Within r2SCAN+rVV10 with HSE06 band edges, the cubic HfMo2(100)/orthorhombic Y3TaO7(010) interface (remark: this method failed a lab check: a barrier's change between two metals on one substrate) is found to have a φBn of 0.689 eV and a φBp of 4.38 eV.
Within r2SCAN+rVV10, cubic CsH(100) on top of 6H SiC(10-10) is found to have a shortest distance across the interface of 1.54 Å and an interface dipole of -2.55 eV.
Ti3O (space group P312) was studied in r²SCAN, where its ρ equals 4.90 g/cc, its energy above the convex hull of competing phases equals 10 meV atom⁻¹, its cohesive energy per atom equals 5.74 eV atom⁻¹ and its DOS at EF equals 0.52 per eV per atom.
HfNBr on PtSe2 was studied in r2SCAN+rVV10 with HSE06 band edges (remark: this method failed a lab check: barrier for holes), where its valence band lineup (PtSe2 measured from HfNBr) equals 1.16 eV.
the AlP/Ga0.4375Al0.5625P heterojunction, pseudomorphic on Al0.5Ga0.5P(001) was studied in HSE06+SOC, where its conduction band lineup (Ga0.4375Al0.5625P measured from AlP) equals 0.271 eV, its valence band lineup (AlP measured from Ga0.4375Al0.5625P) equals -0.261 eV, its calculated band gap of AlP equals 2.23 eV and its calculated band gap of Ga0.4375Al0.5625P equals 2.24 eV.
Within HSE06+SOC, the CdTe0.5625S0.4375/CdTe0.1875Se0.8125 heterojunction, pseudomorphic on Hg0.4375Zn0.5625Te(001) is found to have a conduction band lineup (CdTe0.1875Se0.8125 measured from CdTe0.5625S0.4375) of -0.235 eV, a valence band lineup (CdTe0.5625S0.4375 measured from CdTe0.1875Se0.8125) of 0.152 eV, a calculated band gap of CdTe0.5625S0.4375 of 1.26 eV and a calculated band gap of CdTe0.1875Se0.8125 of 1.17 eV.
rhombohedral Bi4Te3(10-14) on top of rhombohedral Bi2Te3(0001) was studied in r2SCAN+rVV10, where its ideal work of separation equals 0.289 J/m^2, its shortest distance across the interface equals 3.42 Å and its interface dipole equals -0.235 eV.
I-42m Cu2CdSiTe4(110) on Pn-3m Cu2O(110) was studied in r2SCAN+rVV10 with HSE06 band edges, where its valence band lineup (Cu2CdSiTe4 measured from Cu2O) equals 0.405 eV and its conduction band lineup (Cu2CdSiTe4 measured from Cu2O) equals -0.408 eV.
HfO2(110) (Pca2_1) on top of tetragonal AgAlTe2(110) was studied in r2SCAN+rVV10, where its ideal work of separation equals 1.08 J/m^2, its shortest distance across the interface equals 1.69 Å and its interface dipole equals -1.86 eV.
Within r2SCAN+rVV10, monoclinic In2Si2O7(010) on top of tetragonal Sr4P2O(001) is found to have an ideal work of separation of 2.18 J/m^2, a shortest distance across the interface of 2.38 Å and an interface dipole of 0.667 eV.
Within r2SCAN+rVV10 with HSE06 band edges, a cubic GeTe(110)/tetragonal CuGaTe2(110) junction is found to have a valence band lineup (GeTe measured from CuGaTe2) of 0.388 eV and a conduction band lineup (GeTe measured from CuGaTe2) of -0.530 eV.
Within r2SCAN+rVV10, rhombohedral Al4C3(0001) on top of cubic CaO(100) is found to have an ideal work of separation of 0.747 J/m^2, a shortest distance across the interface of 1.96 Å and an interface dipole of 1.34 eV.
a cubic KNiF3(100)/cubic ZnAl2O4(100) junction was studied in r2SCAN+rVV10 with HSE06 band edges, where its valence band lineup (KNiF3 measured from ZnAl2O4) equals -0.890 eV and its conduction band lineup (KNiF3 measured from ZnAl2O4) equals -0.686 eV.
orthorhombic TlF(100) on top of monoclinic Cu2SiS3(010) was studied in r2SCAN+rVV10, where its ideal work of separation equals 0.205 J/m^2, its shortest distance across the interface equals 3.42 Å and its interface dipole equals 0.0864 eV.
a tetragonal BiOF(001)/cubic ZnS(100) junction was studied in r2SCAN+rVV10 with HSE06 band edges, where its valence band lineup (BiOF measured from ZnS) equals -2.18 eV and its conduction band lineup (BiOF measured from ZnS) equals -1.38 eV.
P6422 TaSi2(0001) on Pm-3m BaMoO3(111), fit 4 was studied in r2SCAN+rVV10, where its ideal work of separation equals 3.26 J/m^2, its shortest distance across the interface equals 2.44 Å and its contact potential difference Φ(TaSi2) − Φ(BaMoO3) equals 0.365 eV.